With LAK on r2SCAN geometries, we obtain for an O atom (bonded to 3 In at 2.05 to 2.21 Å) in amorphous In-Zn-O with In:Zn = 5:1 (no defects, quench #7) (remark: such values missed their lab check; a learned potential made the glass) an oxygen-17 quadrupolar coupling C_Q of 3.06 MHz.

With r2SCAN on HSE06 geometries, we obtain for Li(Ga)–S(N) in GaN (charge 0, spin 1/2, about Cs symmetry, nucleus: S with 3 Ga at 2.23 to 2.25 Å and 1 Li at 2.25 Å, part of the defect, 3.19 Å from the atom with the most spin) (remark: the isotropic part lacks core polarization) a ³³S hfcc a_iso of 10.3 MHz and an anisotropic ³³S hyperfine parameter b (A∥ = a + 2b) of 3.71 MHz.

With PBE0-D3(BJ)//ωB97X-D3(BJ), we obtain for gaseous NbCl4(NEtMe) (name: tetrachloro(ethylmethylamido)niobium) (remark: not checked against measurements) a vertical ionization energy of 9.42 eV, a vertical first electron affinity of 2.17 eV, an adiabatic EA of 2.54 eV and a first VDE of the corresponding monoanion of 2.85 eV.

With r2SCAN+rVV10//rev-vdW-DF2, we obtain for the reaction cyclo[C(CH3)(NCH3)N(CH3)SiH2]* → SiH2N(C(CH3)(NCH3))(CH3)* on Ni/Si-terminated NiSi(010) (axes b < a < c) (remark: not checked against measurements; a bond is so stretched that an adsorbate may be little more than its pieces) a reaction energy with each species adsorbed separately of -1.07 eV.

With r2SCAN meta-GGA, we obtain for an O atom (bonded to 1 In and 2 Ga; 2.47 Å from the defect) at an O vacancy (charge +2; the missing O was bonded to 2 In and 2 Ga; nearest metals Ga at 2.3 Å, In at 2.4 Å, Ga at 2.4 Å, In at 2.4 Å and Ga at 3.3 Å) in amorphous In-Ga oxide (In:Ga = 1:2) (remark: not checked against measurements; a learned potential made the glass; without the cell's charged background, about 0.2 eV higher per unit of positive charge; with the core hole its sign may differ) an initial-state oxygen 1s core-electron binding energy minus its mean value in the film without defects of 0.27 eV and an O 1s BE shift (initial state only, same atom, defective minus pristine) of 0.32 eV.

With HSE06 hybrid DFT, we obtain for an O vacancy near the interface of Al2O3/SiO2 on Si(001) (bottom Si(001)/a-SiO2 interface #4, 1.4 Å into the a-SiO2, site bonded to 2 Si) (remark: one site in one model; one charge is only metastable; this method missed its lab check) an Et − Ev (+1/0), Si of -0.55 eV, an Ec − E(+1/0), Si of 1.68 eV, an ε(+1/0) − E_VBM, a-Al2O3 of 2.62 eV, a trap level (+1/0) below EC of a-Al2O3 of 2.82 eV, an ε(+1/0) − E_VBM, a-SiO2 of 3.10 eV and a trap level (+1/0) below EC of a-SiO2 of 4.37 eV.

With HSE06 ΔSCF on r2SCAN+rVV10 geometries, we obtain for a surface O atom (bonded to Zn, and to Zr of the adsorbate; 0.6 Å above the adsorbate-free surface's top heavy atom) beside the adsorbed product of the step O-H* + ZrCp(NMe2)3 → O-Zr(C5H5)(NMe2)2* + HNMe2 on ZnO(0001) (wurtzite, hydroxylated, 5.6 bridging OH/nm²) (coverage = 0.92/nm2) (remark: its lab check passed, but had no case like this; the slab has an unscreened polarization field; the slab's own field lowers the top's lines by roughly 0.2 eV against the substrate's; the product may have lower forms) an EB(O 1s) (adsorbate-free surface E_vac = 0, calibrated to one experimental line) of 532.18 eV and an O 1s binding energy shift relative to the substrate peak of -0.93 eV.

With r2SCAN meta-GGA, we obtain for tin diffusing by the vacancy mechanism in cubic HfC (space group No. 225) (C-site species + V_C pair, chemical-potential range cut off by elemental precipitation or spontaneous vacancies, stability against other compounds not imposed) (remark: this method missed its lab check; diffusion in real samples may be far faster) a Q with thermal equilibrium vacancies (Hf-rich limit) of 3.48 eV and a Q with thermal equilibrium vacancies (C-rich limit) of 4.93 eV.

Calculations on the band of the C-C stretch of CH bonded to two C and Ru (mixed with the bend of CH bonded to two C and Ru; the lower in wavenumber of 2 such; 5 modes per cell) at the reacting site after the step Ru(EtCp)2 → C14H17Ru* + H* (Ru(EtCp)2 dissociates at a C-H bond of an ethyl's CH3) on bare Ir(111) (1.0 nm² cell) with r2SCAN+rVV10 (remark: such values missed their lab check in r2SCAN+rVV10; the product may have lower forms) yield an intensity-weighted mean harmonic frequency of 1393 cm^-1 and a harmonic frequency ω of the deuterated analog (D for H) of 1328 cm^-1.

With LAK on r2SCAN geometries, we obtain for a Ga atom (bonded to 4 O; to 5 O without the defect; 3.05 Å from the defect) at interstitial H (charge +1; as a hydroxyl; nearest metals Zn at 2.4 Å, Zn at 2.4 Å, Zn at 2.5 Å, Ga at 2.6 Å and Zn at 2.6 Å) in amorphous In-Ga-Zn-O (In:Ga:Zn = 1:3:6) (remark: such values missed their lab check; a learned potential made the glass) a ⁷¹Ga quadrupole coupling C_Q (eQV_zz/h) of 19.3 MHz.

With PBEsol on rescaled r2SCAN geometries, we obtain for an unsupported nanowire of diameter 1.32 nm with its axis along [100], made of orthorhombic ZrSi2 (space group No. 63) (30-atom Zr10Si20 repeat unit) (remark: not checked against measurements; partly reconstructed from the ideal cut) an excess energy with respect to bulk at 0 K of 0.592 eV atom⁻¹ and a (E − E_bulk)/A at 0 K (A the nominal surface area) of 1.90 J/m2.

Calculations on the cleavage of the Si–O bond by aqueous F⁻ in the Si(OH)2F-OSi(OH)3 cluster model of SiO2 (4 additional explicit H₂O, etchant at 1 mol L⁻¹, associative reaction path) with LC-ωPBE-D3(BJ)/SMD//B3LYP-D4 (remark: this method missed its lab check) yield a ΔG(separated reactants → reactant complex) at 25 °C of -10.4 kJ mol⁻¹, a ΔG‡(TS1) vs. separated reactants (Si–F formation, 25 °C) of 19.7 kJ mol⁻¹, a ΔGIM relative to the sum of the isolated reactants (adduct intermediate, T = 25 °C) of -7.3 kJ mol⁻¹, a ΔG‡(TS2) with respect to the separated reactants for Si–O bond scission at 25 °C of 56.4 kJ mol⁻¹ and a G_rel of the product complex (25 °C, reference: infinitely separated reactants) of 4.4 kJ mol⁻¹.

Calculations on the reaction TiBr* → Ti* + Br* on Si/Ti-terminated C54-TiSi2(131) (axes a < b < c) with r2SCAN+rVV10//rev-vdW-DF2 (remark: the same calculation in rev-vdW-DF2 missed its lab check) yield an activation energy (Ea) relative to the adsorbed reactant state of 0.79 eV.

Calculations on the gas-phase protolysis AlH(CH3O)(CH3) + CH3OH → AlH(CH3O)2 + CH4 with ωB97X-D3(BJ) yield a first reactant's reacting Al–C bond length of 1.94 angstrom, a Mayer bond order (MBO) of the reactive Al–C bond in the first reactant of 1.09, a Hirshfeld charge of Al in the first reactant of 0.58 e, a second reactant's reacting H–O bond length of 0.96 angstrom and a MBO of the reacting H–O bond in reactant 2 of 0.98.

Calculations on an O vacancy (charge -2; 2.5 Å into the monoclinic HfO2 from the interface; nearest its centre are Hf at 1.8 Å, Hf at 2.0 Å and Hf at 2.2 Å) in a stack of m-phase HfO2(001) on an amorphous SiO2 layer with PBEsol on HSE06 geometries (remark: atoms' shifts narrowly missed their lab check; one small model of the interface) yield a defect-induced ΔEB(O 1s) (initial state, one atom 2.6 Å from the defect center, higher of 2 distinct values there) of -0.38 eV, a defect-induced ΔEB(O 1s) (initial state, one atom 2.8 Å from the defect center, lower of 2 distinct values there) of -0.67 eV, a defect-induced ΔEB(O 1s) (initial state, one atom 2.8 Å from the defect center, higher of 2 distinct values there) of -0.61 eV, a defect-induced O 1s XPS binding energy shift in the initial-state approximation, averaged over 2 atoms located 3.1 Å from the center of the defect of -0.47 eV, an initial-state O 1s binding energy shift due to the defect, for a single atom 3.4 Å from the defect centre of -0.56 eV and an initial-state O 1s binding energy shift due to the defect, for a single atom 3.5 Å from the defect centre of -0.53 eV.

With r2SCAN on r2SCAN+rVV10 geometries, we obtain for an F atom (bonded to B, and to Hf of the surface) of intact adsorbed BF3 on hydroxylated monoclinic HfO2(001) surface (7.6 bridging OH/nm²) (coverage = 0.95/nm2) a Bader effective charge of fluorine in the ground state of -0.81 e, a Bader charge on F in the core-hole state, including the charge of the hole of -0.03 e and a number of electrons gained by the adsorbate on core-hole formation from Bader analysis, which overestimates the charge transfer of 0.16.